First-principles data

formula & space group & functional & remark & formation energy [eV per atom] & experiment \\
\hline
RaMgPH & P3m1 & HSE06 & - & -0.80 & - \\
Ag$_{7}$In & Pmmm & HSE06 & doubtful: it includes the strain energy of another functional's geometry & -0.02 & - \\
Mg$_{2}$S$_{4}$Se$_{3}$Zn$_{5}$ & R3m & PBEsol & - & -0.89 & - \\
AsCdSbSi & I2$_{1}$2$_{1}$2$_{1}$ & r2SCAN & - & -0.07 & - \\
Co$_{3}$Cu$_{2}$Ni & C2/m & SOGGA11 & doubtful: it includes the strain energy of another functional's geometry & 0.17 & - \\
TiNb2Si2C5 & P3m1 & r2SCAN & - & -0.11 & - \\
GaNi$_{3}$ & Fm$\bar{3}$m & PBEsol & - & -0.27 & - \\
ZrLiGe & I4/mmm & HSE06 & doubtful: it includes the strain energy of another functional's geometry & -0.66 & - \\
RuRhNiCu & Cmm2 & BLYP & doubtful: it includes the strain energy of another functional's geometry & 0.31 & - \\
Zn6NSbBi2 & Fm-3m & HSE06 & doubtful: it includes the strain energy of another functional's geometry & 0.30 & - \\
AlCoIrNb & P4$_{2}$/mmc & PET-OMat-S (machine-learned potential) & - & -0.44 & - \\
CCdCsFO$_{3}$ & P$\bar{6}$m2 & PBEsol+D3(BJ) & - & -1.82 & - \\
Sn2Mg2SSe3 & P3m1 & HSE06 & - & -0.78 & - \\
Br$_{2}$Cl$_{4}$K$_{2}$Zr & I4/m & HSE06 & - & -2.00 & - \\
tetragonal BMo$_{2}$ & - & RPA@r2SCAN & - & -0.32 & formation enthalpy -25.5 kcal/mol, or -0.369 eV/atom (298 K) \\
AlGaLi$_{4}$Pd$_{2}$ & P$\bar{6}$m2 & PET-OMat-S (machine-learned potential) & - & -0.45 & - \\
SrY2S4 & P2/m & PET-OMAD-S (machine-learned potential) & - & -2.17 & - \\
BaHgSb$_{2}$ & P4/nmm & MACE-MPA-0 (machine-learned potential) & doubtful: it relaxed to a cell whose proportions differ from the given one's by over 8% & -0.50 & - \\
In3AlGa2N3Sb3 & P31m & PET-MAD-S 1.6 (machine-learned potential) & - & -0.02 & - \\
NaNbS$_{2}$ & P$\bar{6}$m2 & vdW-DF-cx & - & -1.47 & - \\
ordered InAs$_{0.5}$P$_{0.5}$ & Imma & LDA & doubtful: it includes the strain energy of another functional's geometry & -0.05 & - \\
CoLa$_{2}$O$_{12}$Sr$_{2}$W$_{2}$ & R$\bar{3}$m & SOGGA & doubtful: it includes the strain energy of another functional's geometry & -2.64 & - \\
CdPbSe$_{6}$Sn$_{4}$ & P2/m & PBEsol & - & -0.45 & - \\
CdMgTe$_{4}$Zn$_{2}$ & P3m1 & PET-OMat-S (machine-learned potential) & - & -0.56 & - \\